DFT results

The initial uptake of methoxo(methyl)bis(methylcyclopentadienyl)hafnium with no inhibitor on bare Cu(111) versus hydroxylated monoclinic ZrO₂(1̄11), with 4.5 bridging OH per nm² (precursor supplied at 10 Pa) was studied in transition-state theory on r2SCAN+rVV10 (no better than guessing on published processes) (remark: this method missed its lab check on sticking probabilities; first steps on ideal surfaces, not a film's selectivity; the limits are for a further step that takes 1 s or no time; this approach missed its lab check on selectivity; uptake on Cu(111) may be too high), where its lower limit of log_10[R_uptake(Cu(111))/R_uptake(ZrO₂)] at 150 °C equals -5.3, its lower limit of log_10[R_uptake(Cu(111))/R_uptake(ZrO₂)] at 250 °C equals -5.9, its lower limit of log_10[R_uptake(Cu(111))/R_uptake(ZrO₂)] at 350 °C equals -5.7, its upper estimate of log10 of the uptake rate on Cu(111) relative to ZrO₂ at 150 °C equals -0.1, its upper estimate of log10 of the uptake rate on Cu(111) relative to ZrO₂ at 250 °C equals -0.9 and its upper estimate of log10 of the uptake rate on Cu(111) relative to ZrO₂ at 350 °C equals -1.5.

The initial uptake of HfI4 after the inhibitor (dimethylamino)trimethylsilane (100 Pa; a full layer wherever it stays) on bare Cu(111) versus amorphous SiO2 with 4.1 OH per nm² (precursor at 10 Pa) was studied in transition-state theory on r2SCAN+rVV10 (no better than guessing on published processes) (remark: this method missed its lab check on sticking probabilities; first steps on ideal surfaces, not a film's selectivity; one patch of a glass that a learned potential made; the reference surface relaxed to a lower form; the slab has a lower form; this approach missed its lab check on selectivity; uptake on Cu(111) may be too high; uptake on SiO2 may be too high), where its log10 of the Cu(111)/SiO₂ uptake rate ratio at 150 °C equals 22.7 and its log10 of the Cu(111)/SiO₂ uptake rate ratio at 250 °C equals 19.3.

Within transition-state theory on optB88-vdW//r2SCAN+rVV10, tetrakis(dimethylamido)hafnium adsorbed on a full inhibitor layer of pyrrole (bound by pyrrole → C4H4N* + ½ H2; 4.0 per nm²) on bare Cu(111) (1.48 nm² cell) (remark: not checked against measurements; with estimated vibrations) is found to have an E_a(molecular desorption, 250 °C) in the Arrhenius rate law of 0.95 eV, a log10 of the molecular desorption rate constant in s⁻¹ at 150 °C of 7.8, a log10 of the molecular desorption rate constant in s⁻¹ at 250 °C of 10.0 and a log10 of the molecular desorption rate constant in s⁻¹ at 350 °C of 11.4.

Within harmonic transition-state theory on optB88-vdW//rev-vdW-DF2, c-[C(C(CH)(CH₂))CCHC(CH₂)CHCH]* + O* → c-[C(C(C)(CH₂))CCHC(CH₂)CHCH]* + OH* on Ru(101̄5) (remark: the same calculation in rev-vdW-DF2 missed its lab check on barriers) is found to have a lg(k_f/s⁻¹) at 200 °C, site-normalised, unit coverages of -2.8, a lg(k_f/s⁻¹) at 300 °C, site-normalised, unit coverages of 0.0, a lg(k_f/s⁻¹) at 400 °C, site-normalised, unit coverages of 2.0 and a log10 of the reverse rate coefficient in s⁻¹ per surface site at 300 °C, for unit coverages of the reacting species of 1.2.

Mg substituting for Al at the Σ3 (112)[1-10] symmetric tilt grain boundary in CsCl-type RuAl (one solute atom per 0.87 nm²) was studied in GGA-PBEsol (remark: not checked against measurements), where its solute segregation energy to the energetically preferred site from a substitutional site in bulk RuAl (negative if bound) equals -0.31 eV.

Within rev-vdW-DF2, the surface reaction CHNH₂_ads → CHNH_ads + H_ads on tetragonal MoSi₂(110) terminated by both Mo and Si atoms is found to have a length of the breaking N-H bond in the transition state of 1.41 Å, a transition-state imaginary-mode wavenumber with immobile slab atoms, sign dropped of 1231 1/cm, a total net Bader charge of the adsorbed species in the TS geometry of -1.50 e and a zero-point energy contribution to the forward activation barrier of -0.19 eV.

the aqueous cleavage of the Ti-N bond of Ti(NH2)3-NHTi(NH2)3 (a cluster model of a nitrogen-rich nitride of Ti) by water (neat H₂O, hydrolytic route, 3 added explicit H₂O) was studied in LC-ωPBE-D3(BJ)/SMD//B3LYP-D4 (remark: this method missed its lab check; the metal has fewer neighbors than in many solids, so may react far more easily than its film; the metal may hold too few waters; ωB97M-V's barriers on metals are below measured ones; forms with a further bridge, which can be much lower, were left out), where its free energy of activation ΔG_act (25 °C, max. rise from reactants or any prior minimum) equals 31.9 kJ/mol and its log10 k (Eyring, per bond, k in s⁻¹, 25 °C, pure water) equals 7.2.

an isolated pair of neutral Rh and La atoms (lowest electronic state found, relative to the separate atoms) was studied in scalar-relativistic MP2 (remark: not checked against measurements), where its interatomic potential at 1.3 Å equals 53.32 eV and its interatomic potential at 1.4 Å equals 29.46 eV.